| formula | space group | system | method | minimum distance between the two selenium atoms [angstrom] |
|---|---|---|---|---|
| Zn4Cd4SeO7 | Cm | dopant pair: middle | r²SCAN | 3.655 |
| Pd7SeTe8 | Cm | two solute atoms far from each other | r²SCAN | 5.311 |
| Ir4SeO7 | P1 | two solute atoms far from each other | r²SCAN | 3.218 |